rev-vdW-DF2 run on AlClI2 adspecies on the Al termination of CuAl2(001) (theta phase) finished: d_min(Al_ads-Al_surf) = 2.55 angstrom, shortest I–Al bond length between adsorbate and surface = 2.79 angstrom, internal Al-Cl bond length of the adsorbate = 2.13 angstrom, longest Al-I bond length in the adsorbate = 2.74 angstrom
rev-vdW-DF2 run on AlCp adsorbed on Al-terminated Al3Ta(110) finished: d_min(Al_ads-Al_surf) = 2.50 angstrom, shortest Al–Ta bond length between adsorbate and surface = 2.60 angstrom, longest C–C bond in the adsorbed species = 1.45 angstrom, internal Al-C bond length of the adsorbate = 2.12 angstrom
rev-vdW-DF2 run on AlH3 adsorbed on the Al/Sc termination of Al3Sc(111) (remark: some starts fell apart, so it may be short-lived) finished: d_min(Al_ads-Al_surf) = 2.66 angstrom, shortest Al–Sc bond length between adsorbate and surface = 2.68 angstrom, shortest H–Sc bond length between adsorbate and surface = 2.06 angstrom, shortest H–Al bond length between adsorbate and surface = 1.88 angstrom, longest Al-H bond length in the adsorbate = 1.94 angstrom
rev-vdW-DF2 run on AlHCl adsorbed on the Al-terminated RuAl(100) surface finished: d_min(Al_ads-Al_surf) = 2.59 angstrom, shortest Al–Ru bond length between adsorbate and surface = 3.12 angstrom, shortest Cl–Al bond length between adsorbate and surface = 2.39 angstrom, shortest H–Al bond length between adsorbate and surface = 1.75 angstrom, internal Al-Cl bond length of the adsorbate = 2.38 angstrom, internal Al-H bond length of the adsorbate = 1.74 angstrom
rev-vdW-DF2 run on Al(C2H5)F2 on the γ-TiAl(110) surface terminated by Al finished: d_min(Al_ads-Al_surf) = 2.81 angstrom, shortest Al–Ti bond length between adsorbate and surface = 2.86 angstrom, shortest F–Al bond length between adsorbate and surface = 1.87 angstrom, internal Al-C bond length of the adsorbate = 1.97 angstrom, C–C bond distance in the adsorbate = 1.53 angstrom, internal Al-F bond length of the adsorbate = 1.86 angstrom